Task: estimate the DFT (r2SCAN) result for germanium monosulfide in No. 136.
Answer: closest Ge–S contact distance 2.49 Å

Q: What does DFT (r2SCAN) give for Mg<sub>8</sub>NiSn<sub>2</sub> in No. 71?
A: The closest Mg–Ni contact distance is 2.50 Å, the minimum Mg–Mg interatomic distance is 2.97 Å and the closest Mg–Sn contact distance is 3.02 Å.

Task: estimate the r2SCAN+U+rVV10 shifted to the HSE06 gap result for V<sub>6</sub>O<sub>5</sub>F<sub>19</sub> in No. 1.
Answer: refractive index for 589 nm light polarised at an angle of 42° to the a-axis 1.75, n(589 nm) at 9° from c 1.87 and index of refraction at 40° to the b-axis for a wavelength of 589 nm 1.95

Task: estimate the DFT (r2SCAN) result for VCrGa in No. 107.
Answer: electron effective mass in the ab plane 3.3 mₑ and electron m* (∥ c) 7.8 mₑ